Calculated properties

Calculations on trigonal Ru2BiO6 (P-31m, #162) ((0001)-plane biaxial strain: +1%) with DFT-PBEsol yield a reflectance at 589 nm of 21.17 %, a refractive index at 589 nm of 2.532, an extinction coefficient at 589 nm of 0.612, a refractive index at 193 nm of 1.913 and an extinction coefficient at 193 nm of 1.563.

Calculations on trigonal AlB2N2Sb (P3m1, #156) with DFT-PBEsol yield a reflectance at 589 nm of 18.80 %, a refractive index at 589 nm of 1.310, an extinction coefficient at 589 nm of 1.057, a refractive index at 193 nm of 2.996 and an extinction coefficient at 193 nm of 2.434.

Calculations on trigonal TiTaGaC (P-3m1, #164) (in the HfTaGaC lattice) with DFT-r2SCAN yield a reflectance at 589 nm of 50.53 %, a refractive index at 589 nm of 3.708, an extinction coefficient at 589 nm of 2.796, a refractive index at 193 nm of 1.699 and an extinction coefficient at 193 nm of 2.384.

With DFT-PBEsol, we obtain for rhombohedral FeTlO3 (R-3, #148) (+0.75% shear, axes [1-100] and [11-20]) a reflectance at 589 nm of 35.28 %, a refractive index at 589 nm of 2.576, an extinction coefficient at 589 nm of 1.770, a refractive index at 193 nm of 1.489 and an extinction coefficient at 193 nm of 1.540.

Calculations on cubic BN (F-43m, #216) (+2.4% shear, axes [110] and [001]) with HSE06+BSE yield a reflectance at 589 nm of 14.78 %, a refractive index at 589 nm of 2.249, a refractive index at 193 nm of 2.586 and an extinction coefficient at 193 nm of 0.000. Measurements on unstrained BN (zinc blende, F-43m) find a refractive index of 2.1 (300 K, infrared).

With rMS-RPBEl, we obtain for trirutile-type MgBi2O6 a reflectance at 589 nm of 20.99 %, a refractive index at 589 nm of 2.564, an extinction coefficient at 589 nm of 0.528, a refractive index at 193 nm of 1.904 and an extinction coefficient at 193 nm of 0.596.

With DFT-r2SCAN, we obtain for Sr2HgGe (P4/mmm) (P4/mmm order with 33% unlike pairs) (remark: doubtful) a reflectance at 589 nm of 58.08 %, a refractive index at 589 nm of 1.879, an extinction coefficient at 589 nm of 3.105 and an extinction coefficient at 193 nm of 1.538.

With SCAN, we obtain for tetragonal W3ReO12 (I4mm, #107) a reflectance at 589 nm of 16.36 %, a refractive index at 589 nm of 2.352, a refractive index at 193 nm of 1.245 and an extinction coefficient at 193 nm of 0.965.

With DFT-PBEsol, we obtain for CdGa2HfO6 (P-6m2) a reflectance at 589 nm of 14.32 %, a refractive index at 589 nm of 2.167, an extinction coefficient at 589 nm of 0.297, a refractive index at 193 nm of 2.295 and an extinction coefficient at 193 nm of 1.000.

Calculations on hexagonal HgTe (P63/mmc, #194) with DFT-PBEsol yield a reflectance at 589 nm of 41.12 %, a refractive index at 589 nm of 3.772, a refractive index at 193 nm of 1.184 and an extinction coefficient at 193 nm of 1.571. In the lab, HgTe (F-43m) shows a refractive index of 3.7.

With DFT-PBEsol, we obtain for cubic antiperovskite Ca3GeO (under 3 GPa) a reflectance at 589 nm of 37.27 %, a refractive index at 589 nm of 3.289, an extinction coefficient at 589 nm of 1.606, a refractive index at 193 nm of 1.141 and an extinction coefficient at 193 nm of 1.415.

With DFT-PBEsol, we obtain for tetragonal WMo4Si3 (I4/mcm, #140) (+2.25% shear, axes [100] and [001]) a reflectance at 589 nm of 49.35 %, a refractive index at 589 nm of 3.623, a refractive index at 193 nm of 2.334 and an extinction coefficient at 193 nm of 2.103.

With DFT-r2SCAN, we obtain for trigonal TiRuPd2Si5 (P3m1, #156) a reflectance at 589 nm of 49.07 %, a refractive index at 589 nm of 3.283, an extinction coefficient at 589 nm of 2.728, a refractive index at 193 nm of 1.936 and an extinction coefficient at 193 nm of 2.436.

Calculations on Ga2Al3InN6 (P1) with HSE06+BSE yield a reflectance at 589 nm of 16.42 % and a refractive index at 589 nm of 2.362.

With DFT-PBEsol, we obtain for tetragonal Rh8CuNi (P4/mmm, #123) a reflectance at 589 nm of 80.03 %, a refractive index at 589 nm of 2.136, a refractive index at 193 nm of 0.758 and an extinction coefficient at 193 nm of 2.018.

With DFT-PBEsol, we obtain for hexagonal CdO (P63mc, #186) a reflectance at 589 nm of 15.23 %, a refractive index at 589 nm of 2.041, an extinction coefficient at 589 nm of 0.619, a refractive index at 193 nm of 1.741 and an extinction coefficient at 193 nm of 0.573. Measurements on CdO (Fm-3m) find a refractive index of 2.49 (at 670.8 nm, 298 K).

Calculations on tetragonal ordered Mg1.5Cd0.5Ag (P4/mmm, #123) with DFT-r2SCAN yield a reflectance at 589 nm of 83.89 %, a refractive index at 589 nm of 1.440, an extinction coefficient at 589 nm of 5.459, a refractive index at 193 nm of 0.443 and an extinction coefficient at 193 nm of 1.438.

Calculations on LaZn2GeC (Cmcm) (-0.8% biaxial strain in the (001) plane) with DFT-PBEsol yield a reflectance at 589 nm of 48.41 %, a refractive index at 589 nm of 3.126, an extinction coefficient at 589 nm of 2.686, a refractive index at 193 nm of 1.212 and an extinction coefficient at 193 nm of 2.058.

With HLE17, we obtain for tetragonal ordered Ge0.5Sn0.5Te (P4/mmm, #123) (+1.5% shear, axes [001] and [110]) a reflectance at 589 nm of 68.69 %, a refractive index at 589 nm of 3.992, an extinction coefficient at 589 nm of 5.107, a refractive index at 193 nm of 1.431 and an extinction coefficient at 193 nm of 0.858.

Calculations on RuAl2 (I4/mmm) with DFT-PBEsol yield a reflectance at 589 nm of 44.48 %, a refractive index at 589 nm of 4.830, an extinction coefficient at 589 nm of 0.900, a refractive index at 193 nm of 2.194 and an extinction coefficient at 193 nm of 2.931.

With DFT-PBEsol, we obtain for orthorhombic ScB3N4 (Amm2, #38) (Ima2 atomic arrangement) a reflectance at 589 nm of 23.15 %, a refractive index at 589 nm of 2.849, an extinction coefficient at 589 nm of 0.125 and a refractive index at 193 nm of 2.502.

Calculations on tetragonal Cu2HgSnS4 (I-42m, #121) (under 8 GPa) with DFT-PBEsol yield a reflectance at 589 nm of 29.28 %, a refractive index at 589 nm of 3.001, an extinction coefficient at 589 nm of 0.983, a refractive index at 193 nm of 2.203 and an extinction coefficient at 193 nm of 1.905.

Calculations on A15 Nb3Si ((111)-plane biaxial strain: +2.4%) with DFT-r2SCAN yield a reflectance at 589 nm of 57.84 %, a refractive index at 589 nm of 3.855, an extinction coefficient at 589 nm of 3.606, a refractive index at 193 nm of 1.917 and an extinction coefficient at 193 nm of 2.489.

With DFT-PBEsol, we obtain for monoclinic TaVSi6C8 (Pm, #6) (uniaxial [100] strain of +3%) a reflectance at 589 nm of 32.54 %, a refractive index at 589 nm of 3.417, an extinction coefficient at 589 nm of 0.866, a refractive index at 193 nm of 3.004 and an extinction coefficient at 193 nm of 1.972.